Computed values

1. amorphous In-Ga-Zn oxide (In:Ga:Zn = 2:3:1), nearest metal to an H on metal at interstitial H (charge -1): HSE06 ΔSCF on r2SCAN geometries (remark: not checked against measurements; a learned potential made the glass; most sites include a lasting rearrangement of the glass; most sites probably have a lower form) scatter (1σ) of the core-level Ga 2p binding-energy shift (over 4 sites where that is Ga) 0.14 eV
2. bare AlN(10-10), band of the umbrella of CH3 bonded to N (mixed with the antisymmetric deformation of CH3 bonded to N; the lower in wavenumber of 2 such; one mode per cell) at the reacting site after the step SiMe3(NMe2) → SiMe3* + NMe2*, A_cell = 0.9 nm²: GGA-PBEsol (remark: not checked against measurements; the product may have lower forms; rough, from few k-points) infrared intensity (per cell, summed over both in-plane directions) 5.0 km/mol
3. ionizing electron–B(NH₂)₃ collision producing B(NH₂)₂ + NH₂⁺ + 2e in the gas phase: PBE0-D3(BJ)//ωB97X-D3(BJ) (remark: not checked against measurements) thermochemical threshold energy at 0 K 16.28 eV
4. low-density a-InGaZnO₄ model with ρ = 4.75 g·cm⁻³, In atom (bonded to 5 O at 2.07 to 2.37 Å), defect-free quenched configuration #5: HSE06 on r2SCAN geometries (remark: such values missed their lab check, which had only other elements; a learned potential made the glass) quadrupole coupling C_Q of ¹¹⁵In 268 MHz
5. N on O's site in amorphous In-Ga-Zn oxide (In:Ga:Zn = 1:2:1): HISS (remark: a learned potential made the glass; not checked against measurements, and a related check on crystals missed; a single hole may be bound too weakly) standard deviation over sites of the effective correlation energy U 0.94 eV
6. thermal Mo ALD on Mo(110) with Mo((CH₃)₃CN)2Cl₂ as the precursor and then (CH₃)₂NNH₂ as the co-reactant, doses: 10 Pa for 2 s then 100 Pa for 10 s, with 5 s purges: a mean-field microkinetic model on r2SCAN+rVV10//rev-vdW-DF2 (worse than guessing on published processes) (remark: this model missed its lab check; the model has no sink for the precursor's carbon, so any that stays limits growth; no growth of Mo, with solid C favoured; that may be false, as this functional puts deposition too far uphill) net Mo growth per cycle (100 °C) 0.00 atoms/nm², net Mo growth per cycle (200 °C) 0.00 atoms/nm², net Mo growth per cycle (300 °C) 0.00 atoms/nm², net Mo growth per cycle (400 °C) 0.00 atoms/nm²
7. initially clean wurtzite ZnO(10-10) surface after adsorption of 1.5 H atoms per nm², reaction 1/2 H2(g) → H(surface), A = 1.34 nm² per surface cell: rev-vdW-DF2//r2SCAN+rVV10 (remark: not checked against measurements) mean reaction energy (from zero up to this coverage) -0.25 eV
8. (110) slab in vacuum with 10 cation layers cleaved from bulk rock-salt MgO (space group Fm-3m), 2×2 supercell, 3 H₂O adsorbed on each surface per 50 Å² cell: one-shot HSE06 on r2SCAN+rVV10 orbitals and geometries (remark: not checked against measurements; sensitive to the arrangement of H; the k-mesh can miss a band edge) ionisation energy (face with the higher vacuum level) 6.36 eV, ionisation energy (face with the lower vacuum level) 6.22 eV, electron affinity (face with the higher vacuum level) 1.20 eV, electron affinity (face with the lower vacuum level) 1.06 eV, calculated band gap (counting any surface states) 5.16 eV